Simulation summary

CrVO4-type vanadium(III) orthophosphate (Cmcm, no. 63) by r2SCAN => density 3.77 g/cm³, energy above competing phases -54 meV/atom, cohesive energy 5.79 eV/atom
NpPtB2 (R-3m) by PBE => density 11.71 g/cm³, energy above competing phases 566 meV/atom, cohesive energy 5.74 eV/atom, states at Fermi level 1.21 per eV per atom
monoclinic Sr$_{2}$Bi$_{2}$O$_{3}$S$_{2}$ (C2, no. 5) by r2SCAN => density 6.16 g/cm³, energy above competing phases 77 meV/atom, cohesive energy 4.33 eV/atom
orthorhombic Cs$_{2}$Li$_{3}$Mn$_{3}$O$_{8}$ (F222, no. 22) by r2SCAN+U => density 2.97 g/cm³, energy above competing phases 378 meV/atom
hexagonal Ba$_{2}$CuAgBi$_{2}$ (P$\bar{6}$m2, no. 187) by HSE06 => density 7.36 g/cm³, energy above competing phases 13 meV/atom
monoclinic Na$_{2}$OsIr$_{3}$B$_{4}$ (C2, no. 5), no spin by r2SCAN => density 9.93 g/cm³, cohesive energy 5.89 eV/atom, states at Fermi level 0.39 per eV per atom
tetragonal Nb$_{2}$Rh$_{6}$B (I4/mmm, no. 139) by r2SCAN => density 10.90 g/cm³, energy above competing phases 22 meV/atom, cohesive energy 6.30 eV/atom, states at Fermi level 0.55 per eV per atom
monoclinic Li$_{2}$FeO$_{3}$ (C2/c, no. 15) by r2SCAN+U => density 3.81 g/cm³
cubic MgGa$_{2}$Br$_{4}$ (Fd$\bar{3}$m, no. 227) by PBE => density 3.40 g/cm³, energy above competing phases 72 meV/atom, cohesive energy 2.67 eV/atom
monoclinic NaMn$_{3}$O$_{6}$ (P2$_{1}$/m, no. 11) by r2SCAN+U => density 4.04 g/cm³, energy above competing phases 61 meV/atom
monoclinic MgTeO$_{4}$ (P2/c, no. 13) by r2SCAN => density 5.43 g/cm³, energy above competing phases -54 meV/atom, cohesive energy 4.33 eV/atom
rhombohedral Li$_{2}$AlCrS$_{4}$ (R$\bar{3}$m, no. 166) by PBE => density 2.89 g/cm³, cohesive energy 4.00 eV/atom
trigonal MgGeTeO$_{6}$ (P312, no. 149) by r2SCAN => density 5.47 g/cm³, energy above competing phases -2 meV/atom, cohesive energy 4.56 eV/atom
monoclinic KAg$_{2}$P$_{3}$ (C2/c, no. 15) by r2SCAN+rVV10 => density 4.56 g/cm³, cohesive energy 3.16 eV/atom
rhombohedral Sc$_{2}$CF$_{2}$ (R$\bar{3}$m, no. 166) by r2SCAN+rVV10 => density 3.28 g/cm³, cohesive energy 6.28 eV/atom
Pb2HgF6 (P31c) by PBEsol => density 8.97 g/cm³